Calculated properties

MoSi2 growth on Si-terminated h-MoSi2(10-11) by thermal ALD with sequential Mo(PF3)6 and SiH3N(CH3)2 pulses, doses: 10 Pa for 2 s then 100 Pa for 10 s, with 5 s purges by a mean-field microkinetic model on optB88-vdW//rev-vdW-DF2 (worse than guessing on published processes) (remark: this model missed its lab check; saturation is unsure, as dense layers rebuild the surface; no growth of MoSi2, with solid Si3N4 favoured; that may be false, as this functional puts deposition too far uphill) → net growth per cycle (GPC) of Mo at 200 °C 0.00 atoms/nm², net growth per cycle (GPC) of Si at 200 °C 0.00 atoms/nm²
thermal atomic layer deposition of Mo5Si3 from Mo(C6H6)2, followed by SiCl4 and then H2, on the Si-terminated Mo5Si3(110) surface, doses: 10 Pa for 2 s then 100 Pa for 10 s then 100 Pa for 10 s, with 5 s purges by a mean-field microkinetic model on rev-vdW-DF2 (worse than guessing on published processes) (remark: this model missed its lab check; the model has no sink for the precursor's carbon, so any that stays limits growth; no growth of Mo5Si3, with solid SiC favoured; that may be false, as this functional puts deposition too far uphill; the lack of growth may be false, as a ligand can't leave in the model) → net growth per cycle (GPC) of Mo at 400 °C 0.022 atoms/nm², net growth per cycle (GPC) of Si at 400 °C 0.044 atoms/nm²